First-principles data

crystal & space group & theory & result \\
\hline
Cs3SrPu2O9 & Cm & r2SCAN+U & Cs 5p orbital occupancy per atom 5.9; band center ε_5p − E_VBM of occupied Cs states -6.86 eV; Pu 6d orbital occupancy per atom 1.7; band center ε_6d − E_VBM of occupied Pu states -3.63 eV; Pu 5f orbital occupancy per atom 4.7; band center ε_5f − E_VBM of occupied Pu states -2.34 eV \\
C18H6S3 & P21 & r2SCAN+rVV10 & C 2p orbital occupancy per atom 3.0; H 1s orbital occupancy per atom 0.7; band center ε_1s − E_VBM of occupied H states -6.54 eV; S 3p orbital occupancy per atom 4.0; band center ε_3p − E_VBM of occupied S states -3.82 eV \\
TlNb2PS10 & Pc & r2SCAN+rVV10 & Tl 6s orbital occupancy per atom 2.0; band center ε_6s − E_VBM of occupied Tl states -4.76 eV; Tl 6p orbital occupancy per atom 0.8; Nb 4d orbital occupancy per atom 4.0; P 3p orbital occupancy per atom 2.8; S 3p orbital occupancy per atom 4.3 \\
ZnNi2IrO6 & R3 & r2SCAN+U & O 2p orbital occupancy per atom 5.0; band center ε_2p − E_VBM of occupied O states -3.76 eV \\
Rb5Te2Cl2 & Cmce & r2SCAN+rVV10 & Rb 4p orbital occupancy per atom 6.0; band center ε_4p − E_VBM of occupied Rb states -11.77 eV; Te 5s orbital occupancy per atom 1.8; band center ε_5s − E_VBM of occupied Te states -9.79 eV; Te 5p orbital occupancy per atom 5.1; band center ε_5p − E_VBM of occupied Te states -1.38 eV \\
K2CuBr4 & P4/mmm & r2SCAN+U+rVV10 & K 3p orbital occupancy per atom 6.0; band center ε_3p − E_VBM of occupied K states -12.34 eV; Cu 3d orbital occupancy per atom 9.5; band center ε_3d − E_VBM of occupied Cu states -3.47 eV; Br 4p orbital occupancy per atom 5.6; band center ε_4p − E_VBM of occupied Br states -1.72 eV \\
C14H12MnNO3 & P-1 & r2SCAN+rVV10 & C 2p orbital occupancy per atom 2.7; band center ε_2p − E_VBM of occupied C states -5.13 eV; O 2p orbital occupancy per atom 4.5; band center ε_2p − E_VBM of occupied O states -6.12 eV \\
Co4RhPd & F-43m & DFT (r2SCAN) & Co 3d orbital occupancy per atom 7.7; centre of gravity of the occupied Co 3d states with respect to the Fermi energy -3.27 eV; Rh 4d orbital occupancy per atom 8.4; centre of gravity of the occupied Rh 4d states with respect to the Fermi energy -2.73 eV; Pd 4d orbital occupancy per atom 9.3; centre of gravity of the occupied Pd 4d states with respect to the Fermi energy -3.41 eV \\
Mn2Ni9As & P4/mmm & DFT (r2SCAN) & As 4p orbital occupancy per atom 3.8; centre of gravity of the occupied As 4p states with respect to the Fermi energy -5.66 eV \\
Sc4AuCSb & Cmcm & DFT (r2SCAN) & Sb 5s orbital occupancy per atom 1.6; centre of gravity of the occupied Sb 5s states with respect to the Fermi energy -9.93 eV; Sb 5p orbital occupancy per atom 4.1; centre of gravity of the occupied Sb 5p states with respect to the Fermi energy -3.07 eV \\
K4Au2IBr & P2/m & r2SCAN+rVV10 & K 3p orbital occupancy per atom 6.0; band center ε_3p − E_VBM of occupied K states -12.64 eV; Au 5d orbital occupancy per atom 9.9; band center ε_5d − E_VBM of occupied Au states -1.21 eV; I 5p orbital occupancy per atom 5.7; band center ε_5p − E_VBM of occupied I states -1.19 eV \\
HfVO4F & C2/m & DFT (r2SCAN) & Hf 5d orbital occupancy per atom 1.5; band center ε_5d − E_VBM of occupied Hf states -3.78 eV; V 3d orbital occupancy per atom 2.9; band center ε_3d − E_VBM of occupied V states -3.35 eV; O 2p orbital occupancy per atom 4.8; band center ε_2p − E_VBM of occupied O states -2.37 eV \\
La3Ag4P4O2 & I4/mmm & DFT (r2SCAN) & La 5d orbital occupancy per atom 1.6; centre of gravity of the occupied La 5d states with respect to the Fermi energy -3.30 eV; La 4f orbital occupancy per atom 0.2; centre of gravity of the occupied La 4f states with respect to the Fermi energy -2.34 eV; Ag 4d orbital occupancy per atom 9.8; centre of gravity of the occupied Ag 4d states with respect to the Fermi energy -4.94 eV \\
AgMnS2 & Cm & DFT (r2SCAN) & Ag 4d orbital occupancy per atom 9.8; centre of gravity of the occupied Ag 4d states with respect to the Fermi energy -3.95 eV; Mn 3d orbital occupancy per atom 5.2; centre of gravity of the occupied Mn 3d states with respect to the Fermi energy -3.47 eV; S 3p orbital occupancy per atom 4.9; centre of gravity of the occupied S 3p states with respect to the Fermi energy -3.63 eV \\
C11H17NO4 & Cc & r2SCAN+rVV10 & N 2p orbital occupancy per atom 4.0; band center ε_2p − E_VBM of occupied N states -5.22 eV \\
ZrTiInAl & P4mm & DFT (r2SCAN) & Zr 4d orbital occupancy per atom 3.2; centre of gravity of the occupied Zr 4d states with respect to the Fermi energy -1.68 eV; Ti 3d orbital occupancy per atom 2.9; centre of gravity of the occupied Ti 3d states with respect to the Fermi energy -1.22 eV; In 5s orbital occupancy per atom 1.1; centre of gravity of the occupied In 5s states with respect to the Fermi energy -6.18 eV \\
stannous sulfate (SnSO4) & P-1 & r2SCAN+rVV10 & Sn 5s orbital occupancy per atom 1.8; band center ε_5s − E_VBM of occupied Sn states -3.62 eV; Sn 5p orbital occupancy per atom 1.0; band center ε_5p − E_VBM of occupied Sn states -4.86 eV; S 3p orbital occupancy per atom 1.2; band center ε_3p − E_VBM of occupied S states -7.45 eV \\
YPd9Ga2 & P4/mmm & DFT (r2SCAN) & Y 4d orbital occupancy per atom 2.0; centre of gravity of the occupied Y 4d states with respect to the Fermi energy -2.66 eV; Pd 4d orbital occupancy per atom 9.3; centre of gravity of the occupied Pd 4d states with respect to the Fermi energy -2.63 eV; Ga 4s orbital occupancy per atom 1.2; centre of gravity of the occupied Ga 4s states with respect to the Fermi energy -6.20 eV \\
Mg(NO3)2·2H2O & P21/c & r2SCAN+rVV10 & N 2p orbital occupancy per atom 1.8; band center ε_2p − E_VBM of occupied N states -7.61 eV; H 1s orbital occupancy per atom 0.3; band center ε_1s − E_VBM of occupied H states -6.63 eV; O 2p orbital occupancy per atom 4.7; band center ε_2p − E_VBM of occupied O states -3.19 eV \\
SrTcN3 & C2/c & DFT (r2SCAN) & Tc 4d orbital occupancy per atom 4.6; band center ε_4d − E_VBM of occupied Tc states -4.07 eV; N 2p orbital occupancy per atom 4.1; band center ε_2p − E_VBM of occupied N states -2.14 eV \\
Cs2LiNp3O12 & R-3m & DFT (r2SCAN) & Cs 5p orbital occupancy per atom 5.9; band center ε_5p − E_VBM of occupied Cs states -6.76 eV; Np 6d orbital occupancy per atom 1.7; band center ε_6d − E_VBM of occupied Np states -3.55 eV; Np 5f orbital occupancy per atom 3.5; band center ε_5f − E_VBM of occupied Np states -2.26 eV \\
BaAcBiO4 & Imma & DFT (r2SCAN) & Ac 6d orbital occupancy per atom 1.1; band center ε_6d − E_VBM of occupied Ac states -2.67 eV; Ac 5f orbital occupancy per atom 0.5; band center ε_5f − E_VBM of occupied Ac states -2.22 eV; O 2p orbital occupancy per atom 5.0; band center ε_2p − E_VBM of occupied O states -2.08 eV \\
Ba2Ni & P42/mnm & DFT (r2SCAN) & Ba 5p orbital occupancy per atom 6.0; centre of gravity of the occupied Ba 5p states with respect to the Fermi energy -14.06 eV; Ni 3d orbital occupancy per atom 9.2; centre of gravity of the occupied Ni 3d states with respect to the Fermi energy -1.26 eV \\
CrMnRhZn & F-43m & DFT (r2SCAN) & Cr 3d orbital occupancy per atom 5.0; centre of gravity of the occupied Cr 3d states with respect to the Fermi energy -2.30 eV; Mn 3d orbital occupancy per atom 5.6; centre of gravity of the occupied Mn 3d states with respect to the Fermi energy -2.92 eV; Rh 4d orbital occupancy per atom 8.6; centre of gravity of the occupied Rh 4d states with respect to the Fermi energy -2.61 eV \\